{"compound": "La2IrPt", "space_group": "P21/m", "system": "193Ir Mössbauer spectrum", "method": "r2SCAN meta-GGA", "quadrupole splitting (Ir) [mm/s]": 2.35, "field gradient Vzz (Ir) [×10²¹ V/m²]": 13.5, "field gradient's asymmetry (Ir)": 0.89}
{"compound": "Sr2ScTiO6", "space_group": "C2/m", "method": "r2SCAN meta-GGA", "spin wave stiffness [meV Å²]": 660, "exchange stiffness [pJ/m]": 2.1}
{"compound": "La2TiO5", "space_group": "Pnma", "system": "point defect Ti_La, Wyckoff position 4c at (0.1, 0.25, 0.22), growth conditions giving the defect its lowest formation energy", "method": "r²SCAN with HSE06 band edges", "formation energy with Fermi level at valence band top (charge +1) [eV]": -1.82}
{"compound": "SrFe2Ga3", "space_group": "Cmcm", "method": "r²SCAN + SOC", "magnetic anisotropy constant [MJ/m³]": 0.046, "magnetic anisotropy energy [meV per magnetic atom]": 0.016}
{"compound": "rhombohedral perovskite LaAlO3", "system": "H_i-Sr_La complex", "method": "r2SCAN meta-GGA", "transition level above valence band (0/-2) [eV]": 3.63}
{"compound": "Ag5AuTe6", "space_group": "C2/m", "system": "197Au Mössbauer spectrum", "method": "r²SCAN+rVV10", "quadrupole splitting (Au) [mm/s]": -0.72, "field gradient Vzz (Au) [×10²¹ V/m²]": -6.83, "field gradient's asymmetry (Au)": 0.03}
{"compound": "Ba2PdAu6Si", "space_group": "R-3m", "method": "r2SCAN meta-GGA", "field gradient Vzz (Au) [×10²¹ V/m²]": -30.1, "field gradient's asymmetry (Au)": 0.06, "quadrupole coupling size (Au) [MHz]": 398, "highest NQR line (Au) [MHz]": 199}
{"compound": "C7H19Cl2IrOP2", "space_group": "Pc", "method": "r²SCAN+rVV10", "field gradient Vzz (Ir) [×10²¹ V/m²]": -25.8, "field gradient's asymmetry (Ir)": 0.35, "quadrupole coupling size (Ir) [MHz]": 510, "highest NQR line (Ir) [MHz]": 260, "field gradient Vzz (O) [×10²¹ V/m²]": -0.42, "field gradient's asymmetry (O)": 0.56}
{"compound": "diamond (C)", "system": "point defect Zn_C", "method": "DD-RSH-CAM", "remark": "further charges may be stable", "transition level above valence band (+1/0) [eV]": 1.30, "transition level below conduction band (+1/0) [eV]": 4.28, "transition level above valence band (0/-1) [eV]": 2.19, "transition level below conduction band (0/-1) [eV]": 3.39, "transition level above valence band (-1/-2) [eV]": 3.25, "transition level below conduction band (-1/-2) [eV]": 2.33}
{"compound": "Y6ScMg5", "space_group": "Immm", "method": "r2SCAN meta-GGA", "field gradient Vzz (Sc) [×10²¹ V/m²]": -0.84, "field gradient's asymmetry (Sc)": 0.03, "quadrupole coupling size (Sc) [MHz]": 4.46, "highest NQR line (Sc) [MHz]": 0.956}
{"compound": "LaHfPt2Al", "space_group": "I-4m2", "method": "r2SCAN meta-GGA", "quadrupole coupling size (Hf) [MHz]": 1330, "highest NQR line (Hf) [MHz]": 285, "field gradient Vzz (Pt) [×10²¹ V/m²]": 31.7, "field gradient's asymmetry (Pt)": 0.37}
{"compound": "Si3N4(10−10) (α-silicon nitride type)–Al(111) interface", "method": "r²SCAN+rVV10", "remark": "this method failed its lab check", "work of separation [J/m²]": 2.05, "work of adhesion (at most twice the metal's surface energy) [J/m²]": 2.05, "contact angle [degrees]": 30}
{"compound": "Tl2IrBr2Cl4", "space_group": "C2/m", "method": "r²SCAN+rVV10", "field gradient Vzz (Ir) [×10²¹ V/m²]": 2.18, "field gradient's asymmetry (Ir)": 0.67, "quadrupole coupling size (Ir) [MHz]": 43.1, "highest NQR line (Ir) [MHz]": 23.1}
{"compound": "I41md NbAs(001) on R-3c Ba3W2O9(11-20)", "method": "r²SCAN+rVV10", "remark": "this method failed a lab check: work of separation", "work of separation [J/m²]": 0.39}
{"compound": "CuAlSe2(110) (I-42d) on a SiGe(110) (F-43m) substrate", "method": "r²SCAN+rVV10", "remark": "not checked against measurements", "conduction offset (film less substrate) [eV]": 0.17}
{"compound": "GdAu2Si2", "space_group": "I4/mmm", "system": "197Au Mössbauer spectrum", "method": "r2SCAN meta-GGA", "quadrupole splitting (Au) [mm/s]": -1.32, "field gradient Vzz (Au) [×10²¹ V/m²]": -12.5, "field gradient's asymmetry (Au)": 0.01}
{"compound": "Y2AuGa", "space_group": "Amm2", "method": "r2SCAN meta-GGA", "field gradient Vzz (Au) [×10²¹ V/m²]": 27.3, "field gradient's asymmetry (Au)": 0.26, "quadrupole coupling size (Au) [MHz]": 361, "highest NQR line (Au) [MHz]": 183}
{"compound": "Y3PtAgAuIn3", "space_group": "P-6", "method": "r2SCAN meta-GGA", "field gradient Vzz (Au) [×10²¹ V/m²]": 25.6, "field gradient's asymmetry (Au)": 0.00, "quadrupole coupling size (Au) [MHz]": 339, "highest NQR line (Au) [MHz]": 169}
{"compound": "Ni2IrZn4", "space_group": "I4/mmm", "method": "r2SCAN meta-GGA", "field gradient Vzz (Ir) [×10²¹ V/m²]": 11.0, "field gradient's asymmetry (Ir)": 0.00}
{"compound": "gamma-CuI", "system": "at the r2SCAN+rVV10 geometry", "method": "r²SCAN+rVV10 with independent particles and G0W0's gap", "electronic permittivity": 5.17, "lab value": "electronic permittivity 5.5 (zincblende)"}
{"compound": "La3Pd8Au", "space_group": "R3m", "system": "197Au Mössbauer spectrum", "method": "r2SCAN meta-GGA", "quadrupole splitting (Au) [mm/s]": -0.57, "field gradient Vzz (Au) [×10²¹ V/m²]": -5.38, "field gradient's asymmetry (Au)": 0.00}
{"compound": "LaPdCu4", "space_group": "P-6m2", "method": "r2SCAN meta-GGA", "colour CIELAB (b*)": 3}
{"compound": "RhIrPd2", "space_group": "R3m", "system": "193Ir Mössbauer spectrum", "method": "r2SCAN meta-GGA", "quadrupole splitting (Ir) [mm/s]": 1.07, "field gradient Vzz (Ir) [×10²¹ V/m²]": 6.93, "field gradient's asymmetry (Ir)": 0.00}
{"compound": "BaAlF6", "space_group": "R-3m", "method": "r2SCAN meta-GGA", "width of hyperbolic range [eV]": 0.18}